Crystal & Space group & Functional & Calculated minimum direct band gap [eV] \\
\hline
V$_{2}$SiO$_{5}$ & #70 & DFT (r2SCAN) & 0.81 \\